Calculated properties

Calculations on cubic Zr3MnO (space group Pm-3m) (-3% uniaxial strain along [110]) with PBEsol+DMFT yield a largest lasting moment of a d shell in the paramagnet of 3.531 μB and a largest instantaneous moment of a d shell of 3.696 μB.
Calculations on rhombohedral LaPtNiSi (space group R3m) with PBEsol+DMFT yield a largest lasting moment of a d shell in the paramagnet of 0.034 μB, a largest instantaneous moment of a d shell of 0.991 μB and a mass enhancement of the quasiparticles of 1.083.
Calculations on hexagonal Mn3Ge (space group P63/mmc) (-1.2% biaxial strain in the (11-20) plane) with PBEsol+DMFT yield a largest lasting moment of a d shell in the paramagnet of 2.998 μB and a largest instantaneous moment of a d shell of 3.311 μB.
With PBEsol+DMFT, we obtain for C40 VSi2 a largest lasting moment of a d shell in the paramagnet of 0.218 μB, a largest instantaneous moment of a d shell of 1.831 μB and a mass enhancement of the quasiparticles of 1.218.
Calculations on tetragonal NbZr2CN2 (space group I4mm) with PBEsol+DMFT yield a largest lasting moment of a d shell in the paramagnet of 0.101 μB, a largest instantaneous moment of a d shell of 1.621 μB and a mass enhancement of the quasiparticles of 1.067.
With PBEsol+DMFT, we obtain for cubic NbSb (space group P213) a largest lasting moment of a d shell in the paramagnet of 0.138 μB, a largest instantaneous moment of a d shell of 1.765 μB and a mass enhancement of the quasiparticles of 1.134.
Calculations on CoNi2Cu (space group P4/mmm) with PBEsol+DMFT yield a largest lasting moment of a d shell in the paramagnet of 1.123 μB, a largest instantaneous moment of a d shell of 1.695 μB and a mass enhancement of the quasiparticles of 2.512.
With PBEsol+DMFT, we obtain for cubic Fe3Al (space group Fm-3m) (+1% biaxial strain in the (001) plane) a largest lasting moment of a d shell in the paramagnet of 2.253 μB and a largest instantaneous moment of a d shell of 2.568 μB.
Calculations on tetragonal Rh2Cu (space group I4/mmm) (on the lattice of Au2Cu) with PBEsol+DMFT yield a largest lasting moment of a d shell in the paramagnet of 0.266 μB, a largest instantaneous moment of a d shell of 1.324 μB and a mass enhancement of the quasiparticles of 1.326.
With PBEsol+DMFT, we obtain for CoNi2MgC (space group P4/mmm) a largest lasting moment of a d shell in the paramagnet of 0.350 μB, a largest instantaneous moment of a d shell of 1.426 μB and a mass enhancement of the quasiparticles of 1.474.
With PBEsol+DMFT, we obtain for MgV2Cl6 (space group C2/m) (remark: not the ground state) a largest lasting moment of a d shell in the paramagnet of 2.969 μB and a largest instantaneous moment of a d shell of 3.046 μB.
Calculations on monoclinic GaVO4 (space group P2/c) (on the lattice of GaTaO4) with PBEsol+DMFT yield a largest lasting moment of a d shell in the paramagnet of 0.014 μB and a largest instantaneous moment of a d shell of 1.452 μB.
Calculations on orthorhombic LaZrNi2 (space group Amm2) with PBEsol+DMFT yield a largest lasting moment of a d shell in the paramagnet of 0.032 μB, a largest instantaneous moment of a d shell of 1.034 μB and a mass enhancement of the quasiparticles of 1.096.
Calculations on cubic MnFePtGa (space group F-43m) with PBEsol+DMFT yield a largest lasting moment of a d shell in the paramagnet of 3.432 μB and a largest instantaneous moment of a d shell of 3.616 μB.
With PBEsol+DMFT, we obtain for trigonal HfTi3Si2C6 (space group P3m1) a largest lasting moment of a d shell in the paramagnet of 0.000 μB and a largest instantaneous moment of a d shell of 1.466 μB.
With PBEsol+DMFT, we obtain for tetragonal CoPt2Pd2 (space group I4mm) (on the lattice of CoPt2Ni2) a largest lasting moment of a d shell in the paramagnet of 1.098 μB, a largest instantaneous moment of a d shell of 1.706 μB and a mass enhancement of the quasiparticles of 1.937.
Calculations on MnPt2 (space group Immm) with PBEsol+DMFT (remark: not the ground state) yield a largest lasting moment of a d shell in the paramagnet of 3.808 μB and a largest instantaneous moment of a d shell of 3.937 μB.
Calculations on monoclinic TiTa2C3 (space group C2/m) with PBEsol+DMFT yield a largest lasting moment of a d shell in the paramagnet of 0.055 μB, a largest instantaneous moment of a d shell of 1.506 μB and a mass enhancement of the quasiparticles of 1.034.
Calculations on tetragonal NbRu2Fe (space group I4/mmm) with PBEsol+DMFT yield a largest lasting moment of a d shell in the paramagnet of 2.829 μB and a largest instantaneous moment of a d shell of 2.995 μB.
Calculations on half-Heusler ScPdSb (space group F-43m) (+1% biaxial strain in the (001) plane) with PBEsol+DMFT yield a largest lasting moment of a d shell in the paramagnet of 0.000 μB and a largest instantaneous moment of a d shell of 0.733 μB.
With PBEsol+DMFT, we obtain for monoclinic HfVSi2O7 (space group C2) (at 1.5 GPa) a largest lasting moment of a d shell in the paramagnet of 2.942 μB and a largest instantaneous moment of a d shell of 3.004 μB.
Calculations on orthorhombic Zr2VB4 (space group Immm) (-2.4% biaxial strain in the (001) plane) with PBEsol+DMFT yield a largest lasting moment of a d shell in the paramagnet of 0.142 μB, a largest instantaneous moment of a d shell of 1.776 μB and a mass enhancement of the quasiparticles of 1.056.
With PBEsol+DMFT, we obtain for tetragonal MnFeAl2 (space group P4/mmm) (-1% biaxial strain in the (100) plane) a largest lasting moment of a d shell in the paramagnet of 2.217 μB and a largest instantaneous moment of a d shell of 2.715 μB.
Calculations on cubic MnGa4 (space group Im-3m) (+1% biaxial strain in the (001) plane) with PBEsol+DMFT yield a largest lasting moment of a d shell in the paramagnet of 0.706 μB, a largest instantaneous moment of a d shell of 2.023 μB and a mass enhancement of the quasiparticles of 1.746.
With PBEsol+DMFT, we obtain for tetragonal HfTiSb (space group P4/nmm) a largest lasting moment of a d shell in the paramagnet of 0.252 μB, a largest instantaneous moment of a d shell of 1.679 μB and a mass enhancement of the quasiparticles of 1.222.
With PBEsol+DMFT, we obtain for orthorhombic CoNiAgIr (space group Pmm2) a largest lasting moment of a d shell in the paramagnet of 1.223 μB, a largest instantaneous moment of a d shell of 1.777 μB and a mass enhancement of the quasiparticles of 2.651.
With PBEsol+DMFT, we obtain for RuPtO4 (space group Cmmm) a largest lasting moment of a d shell in the paramagnet of 1.281 μB and a largest instantaneous moment of a d shell of 1.855 μB.
Calculations on tetragonal Fe3CoS4 (space group I-42m) with PBEsol+DMFT yield a largest lasting moment of a d shell in the paramagnet of 0.197 μB, a largest instantaneous moment of a d shell of 1.805 μB and a mass enhancement of the quasiparticles of 1.360.
With PBEsol+DMFT, we obtain for tetragonal LaCo2BGe (space group I4mm) a largest lasting moment of a d shell in the paramagnet of 0.129 μB, a largest instantaneous moment of a d shell of 1.417 μB and a mass enhancement of the quasiparticles of 1.196.
Calculations on cubic TiCrNiAl (space group F-43m) (-1.2% uniaxial strain along [001]) with PBEsol+DMFT yield a largest lasting moment of a d shell in the paramagnet of 2.304 μB and a largest instantaneous moment of a d shell of 2.846 μB.
With PBEsol+DMFT, we obtain for NbCo3 (space group Fmmm) a largest lasting moment of a d shell in the paramagnet of 0.470 μB, a largest instantaneous moment of a d shell of 1.735 μB and a mass enhancement of the quasiparticles of 1.732.
Calculations on MnP-type NiSi (space group Pnma) with PBEsol+DMFT yield a largest lasting moment of a d shell in the paramagnet of 0.031 μB, a largest instantaneous moment of a d shell of 0.972 μB and a mass enhancement of the quasiparticles of 1.105.